Calculated properties

BiInSe$_{2}$ [R3m]; r²SCAN + SOC; valence spin splitting 200 meV; valence spin splitting coefficient α 1.1 eV Å; conduction spin splitting 410 meV; conduction spin splitting coefficient α 2.6 eV Å
Li$_{2}$MgPd$_{3}$O$_{8}$ [R$\bar{3}$m]; r²SCAN + SOC; valence spin splitting 0.00 meV; valence spin splitting coefficient α 0.00 eV Å; conduction spin splitting 0.00 meV; conduction spin splitting coefficient α 0.00 eV Å
Sb$_{3}$AsS$_{6}$ [P2$_{1}$/m]; r²SCAN + SOC; valence spin splitting 0.00 meV; valence spin splitting coefficient α 0.00 eV Å; conduction spin splitting 0.00 meV; conduction spin splitting coefficient α 0.00 eV Å
RbLiSiH$_{6}$ [P312]; r²SCAN + SOC; valence spin splitting 0.00 meV; conduction spin splitting 0.00 meV
LiAg3F4 [Pmn21]; r²SCAN + SOC; valence spin splitting 0.00 meV; conduction spin splitting 0.00 meV
C16H14Cl2Cu2N2O2 [P21/c]; r²SCAN + SOC; valence spin splitting 0.00 meV; valence spin splitting coefficient α 0.00 eV Å; conduction spin splitting 0.00 meV; conduction spin splitting coefficient α 0.00 eV Å
SrBi$_{2}$ZrO$_{6}$ [R3]; r²SCAN + SOC; valence spin splitting 24 meV; conduction spin splitting 600 meV
C$_{9}$H$_{8}$N$_{2}$O [P2$_{1}$]; r²SCAN + SOC; valence spin splitting 0.00 meV; conduction spin splitting 0.00 meV
magnesium hydroxyfluoride [P2$_{1}$2$_{1}$2$_{1}$]; r²SCAN + SOC; valence spin splitting 8 meV; conduction spin splitting 0.00 meV
calcium nitride [Pbcn]; r²SCAN + SOC; valence spin splitting 0.00 meV; valence spin splitting coefficient α 0.00 eV Å; conduction spin splitting 0.00 meV; conduction spin splitting coefficient α 0.00 eV Å
C$_{8}$H$_{8}$Cl$_{2}$CuNO$_{2}$ [P$\bar{1}$]; r²SCAN + SOC; valence spin splitting 0.00 meV; valence spin splitting coefficient α 0.00 eV Å; conduction spin splitting 0.00 meV; conduction spin splitting coefficient α 0.00 eV Å
SrCeSiO$_{5}$ [C2/c]; r²SCAN + SOC; valence spin splitting 0.00 meV; valence spin splitting coefficient α 0.00 eV Å; conduction spin splitting 0.00 meV; conduction spin splitting coefficient α 0.00 eV Å